InGaZnO4 (P2/m), N on O's site next to interstitial H, Ga and Zn ordered in rows, charge 0, on the O site with 2 Ga at 1.90 Å and 2 Zn at 1.99 to 2.34 Å, atom: Zn with 4 O at 1.95 to 2.29 Å and 1 N at 2.01 Å, 2.0 Å from the defect | r2SCAN | net Bader charge on Zn in the ground state: 1.29 e | Δq$_{Bader}$(Zn) relative to the pristine bulk: -0.04 e
pristine wurtzite ZnO(10-10), surface Zn atom (bonded to 3 O, and to Cl of the adsorbate; 0.1 Å below the adsorbate-free surface's top heavy atom) beside the adsorbed product of the step MoO2Cl2 → MoO2Cl* + Cl*, coverage 0.75 per nm² | r²SCAN on r²SCAN+rVV10 geometries (remark: the product may have lower forms) | net Bader charge of the zinc atom in the ground state: 1.24 e | final-state partial charge on Zn from Bader analysis, including the charge of the core hole: 1.82 e